DFT results

Formula & Symmetry & Method & Result \\
\hline
GePbSi2C3Sn & Cm & r²SCAN+SOC & density of states within about 0.4 eV of the Fermi level 0.075 states/eV per atom; energy of mixing from GeSi3C3Sn and GePb3C3Sn in the Cm structure 60.09 meV/atom \\
Mo3WIr2Ni2 & Fmm2 & LDA & density of states within about 0.4 eV of the Fermi level 0.762 states/eV per atom \\
VNi2Pd & P4/mmm & PBEsol+SOC & density of states within about 0.4 eV of the Fermi level 1.100 states/eV per atom; largest spin moment on one atom 1.048 μB; largest orbital moment on one atom, in size 0.026 μB \\
Y3GeTe2 & C2/m & LDA & density of states within about 0.4 eV of the Fermi level 0.349 states/eV per atom \\
Zr2PSe2 & C2/m & HSE03+SOC & density of states within about 0.4 eV of the Fermi level 0.276 states/eV per atom \\
CaLa2InO & P4/mmm & HISS & density of states within about 0.4 eV of the Fermi level 0.410 states/eV per atom \\
Ga2SbTe3Se & Cm & HSE & density of states within about 0.4 eV of the Fermi level 0.373 states/eV per atom \\
Ta4RhAu3 & I4/mmm & r²SCAN & density of states within about 0.4 eV of the Fermi level 0.612 states/eV per atom; highest zone-centre vibration of the computed cell 195.3 cm⁻¹; energy of mixing from TaRh and TaAu in the P4/mmm structure -1.791 meV/atom \\